DFT results

[HSE06] Ir4 Ru5(100) surface (space group I4/mmm), 8.0 Å film: work function = 4.39 eV
[LDA] ordered CoGa0.5Al0.5(110) surface (space group Fm-3m), 10.0 Å film: work function = 5.12 eV
[PBEsol] O2 Sn1 V1(11-20) surface (space group R-3m), 4.6 Å film: work function = 3.79 eV
[r²SCAN] Ir1 V8(100) surface (space group I4/mmm), 17.8 Å film: work function = 3.95 eV